Computed values

crystal & space group & case & method & remark & result & experiment \\
\hline
ordered WSe$_{0.25}$Te$_{1.75}$ & Pm, monoclinic & Cr at the W position (site 3 of 4), 25% Cr & rVV10 & doubtful & lattice constant a 6.157 Å; lattice constant b 3.550 Å; cell length c 14.05 Å; doped-site bond distance d$_{avg}$, averaged over the 6 nearest neighbours 2.655 Å; change in average atomic volume -1.558 % & - \\
(11-20)-oriented AlB2-type chromium diboride surface & P6/mmm, hexagonal & 7.4 Å film & DFT-LDA & - & magnetization M 0.15 Bohr magnetons per atom & - \\
W2S3Se & Pmn21 & sheet, 1 layer & DFT-LDA & - & computed minimum direct band gap 1.748 eV & - \\
(0001)-oriented hcp metallic silver surface & - & 11.8 Å film & vdW-DF-C09 & - & specific surface energy 1.30 J/m² & Ag (Fm-3m): mean surface energy 1.14 J/m² (crystal-vapor) \\
LiAuSn & - & film, in (10-10) orientation,, about 8 Å thick, with Sb for the outermost Sn & DFT (PBEsol) & - & DOS near E$_F$ (about ±0.2 eV) 0.263 states/eV per atom & - \\
MgPd$_5$P & P4/mmm, tetragonal & neutral Mg antisite on the Pd site (12-fold site), 28-atom cell, from the pure elements & DFT (PBE) & doubtful: it includes the strain energy of another functional's geometry & E$_{form}$ -0.06 eV & - \\
palladium & - & neutral interstitial Pd, 27-atom cell, from the pure elements & GFN1-xTB (tight binding) & - & E$_{form}$ 3.54 eV & - \\
beta-gallium monosulfide & P6$_3$/mmc, hexagonal & 2D form, 2 layers & HSE06@PBE & - & computed minimum direct band gap 3.136 eV & bulk GaS (hexagonal layered, P63/mmc): smallest direct gap 3.1 eV \\
Cd$_2$AsPO$_6$ & - & 2D form & DFT (PBEsol) & doubtful: the cell and its end members may not have kept one structure & E$_{mix}$ (reference: CdPO$_3$ and CdAsO$_3$ sheets of the same type) 0.425 meV/atom & - \\
wolframite-type ScTaO4 & P2/c & (010) surface, 11.4 Å film & DFT (PBEsol) & - & ionization potential (IP) 7.03 eV & - \\
MgGeCS & Pmm2, orthorhombic & neutral Ge-site vacancy, 32-atom cell & r2SCAN meta-GGA & - & total magnetization of the cell 4 Bohr magnetons & - \\
ordered Mo$_{0.25}$W$_{0.75}$O$_2$ & P-6m2, hexagonal & - & PET-OMAD-S+D3(BJ) (machine-learned potential) & - & incompressibility 102 GPa & - \\
(100)-oriented ε-Au$_3$In surface & - & 9.4 Å film & revPBE+D3 & - & WF 4.56 eV & - \\
ordered In$_{0.25}$Ga$_{0.75}$Se & Cm, monoclinic & 2D form, 1 layer & PBE+D3(BJ) & doubtful & ionization potential (IP) 5.92 eV & - \\
(100)-oriented GaAlS$_3$ surface & C2/m, monoclinic & 7.6 Å film & revPBE & doubtful: it includes the strain energy of another functional's geometry & specific surface energy -0.13 J/m² & - \\
Y2Se3 & R-3m & sheet, 3 layers & PBE+D3(BJ) & - & ionization potential (IP) 6.45 eV & - \\